- monoclinic GaAl3Te2SeS (Cm): HISS calculated bandgap 1.98 eV
- monoclinic ZrS3 (zirconium trisulphide) (P2_1/m), +1.5% [100] uniaxial strain: GFN1-xTB (tight binding) (remark: doubtful: it relaxed to a cell whose proportions differ from the given one's by over 8%) lowest zone-center optical phonon frequency (negative if imaginary) 78.19 cm-1
- monoclinic Sn5S3Te2 (C2/m): optB88-vdW heat of formation -0.44 eV/atom
- tetragonal Ca4Rb3CsAs2Sb2 (I4mm): PBEsol atomic volume 37.3 Å3/atom
- InAl3As2Sb2 (R3m): PET-OMAD-S (machine-learned potential) lowest zone-center optical phonon frequency (negative if imaginary) 35.95 cm-1
- cubic GaIn3 (Pm-3m): PET-OMAD-S (machine-learned potential) longitudinal acoustic velocity (polycrystalline average) 2.759 km/s, polycrystalline shear wave velocity 0.948 km/s, Debye characteristic temperature from elastic data 111.6 K
- monoclinic zinc tungsten oxide, +2% strain along [010], no Poisson relaxation: DD-RSH-CAM calculated bandgap 5.69 eV
- barium monoferrite (Fe2BaS4): PBEsol atomic volume 20.1 Å3/atom
- monoclinic InSc2Y3N6 (C2/m), +3.6% [010] uniaxial strain: HSE06 calculated minimum direct energy gap 1.694 eV
- trigonal AlGa2N2As (P3m1): MS-PBEl (remark: doubtful: the cell isn't fully relaxed) heat of formation -0.32 eV/atom
- hexagonal GdHBr2 (P6_3/mmc): r2SCAN+D3(BJ) lowest zone-center optical phonon frequency (negative if imaginary) 17.00 cm-1
- BaRhO6I (P312): HSE06 calculated minimum direct energy gap 3.577 eV
- tetragonal Rh6NbV (P4/mmm): PBEsol elastic tensor component C33 447.3 GPa, elastic tensor component C44 209.1 GPa, polycrystalline Poisson's ratio ν (Hill average) 0.252, longitudinal acoustic velocity (polycrystalline average) 6.660 km/s, polycrystalline shear wave velocity 3.834 km/s, Debye characteristic temperature from elastic data 529.2 K
- AuCuGa2O4 (P-6m2): r²SCAN harmonic average of the effective mass of holes over crystal directions 0.469 m_e
- tetragonal Pt2Zr2Ca (I4/mmm): HSEsol lowest zone-center optical phonon frequency (negative if imaginary) 108.0 cm-1
- hexagonal Al3IrCa3Si2 (P-62m): HSE06 calculated bandgap 0.00 eV
- trigonal BeTe (beryllium telluride) (P-3m1): B1WC calculated bandgap 2.69 eV [experiment: BeTe (F-43m): band gap = 2.8 eV]
- Ca2TeCl2 (P-3m1), on the lattice of Sr2TeCl2: PBEsol lowest zone-center optical phonon frequency (negative if imaginary) 80.44 cm-1, average ε∞ 4.333, mean long-wavelength refractive index 2.082, Δn (ne − no) -0.134
- scheelite-type CaMoO4 (I41/a), +3% biaxial strain in the (110) plane, other dimensions held: MACE-MPA-0 (machine-learned potential) strain energy 11.30 meV per atom, average in-plane normal stress (+ tensile, − compressive) 3.999 GPa
- tetragonal Pb4AgAu (P4/mmm): PET-OMAD-S (machine-learned potential) bulk elastic modulus 48 GPa
- Al6N3PAs2 (P31m): PBEsol elastic tensor component C33 231.6 GPa, elastic tensor component C44 44.00 GPa, polycrystalline Poisson's ratio ν (Hill average) 0.307, Vickers hardness HV from an empirical formula 7.219 GPa, longitudinal acoustic velocity (polycrystalline average) 7.089 km/s, polycrystalline shear wave velocity 3.738 km/s
- cubic CuNiTe (F-43m), pressure: 5 GPa: HSE06 lowest zone-center optical phonon frequency (negative if imaginary) 130.4 cm-1
- FeB-type hafnium monosilicide (Pnma): r²SCAN Debye characteristic temperature from elastic data 409.9 K
- TaPt (P4/nmm), +1.5% biaxial strain in the (100) plane: HSE06 density of electronic states g(E) within roughly 0.2 eV on either side of the Fermi level 0.319 states/eV per atom, ⟨vF⟩ 7.538 10⁵ m/s, strain energy 5.098 meV per atom, average in-plane normal stress (+ tensile, − compressive) 3.302 GPa